Q: What does PET-OMat-S (machine-learned potential) give for BaCo₂SbAs (space group I4mm)?
A: The shear modulus (Hill average) is 29.52 GPa, the Young's modulus (Hill average) is 75.26 GPa, the elastic constant C11 is 102.7 GPa, the elastic constant C12 is 22.00 GPa, the elastic constant C13 is 45.91 GPa and the elastic constant C33 is 68.79 GPa.

Task: estimate the SevenNet-0 (machine-learned potential) result for Sr₄Au₄BiSb₃ (space group P4̄3m).
Answer: volume 29.6 Å³/atom

Task: estimate the MACE-MPA-0 (machine-learned potential) result for Cu₆Te₃Se (space group R3).
Answer: energy of formation -0.07 eV/atom

Q: What does HSE06 give for KLiS (space group P6₃/mmc)?
A: The computed smallest direct gap is 3.788 eV.

Task: estimate the PBEsol result for Mg₃Zn₂O₅ (space group R3̄m).
Answer: mean electron mass 0.29 m_e

Task: estimate the MACE-MPA-0 (machine-learned potential) result for Cd₃In₂GaSb₃S₃ (space group Cm).
Answer: shear modulus (Hill average) 16.80 GPa, Young's modulus (Hill average) 44.68 GPa, highest zone-centre vibration of the computed cell 256.1 cm⁻¹, energy of mixing from CdGaSbS and CdInSbS in the R3m structure -0.693 meV/atom, Poisson's ratio (Hill average) 0.330 and longitudinal speed of sound in a polycrystal 3.623 km/s

Q: What does PBEsol give for ThTeF₂ (space group Pmmn) (remark: doubtful)?
A: The static permittivity is 22.3.

Q: What does LDA give for GeSbTe₃ (space group R3m)?
A: The lowest optical phonon at the zone centre (negative if imaginary) is 54.91 cm⁻¹.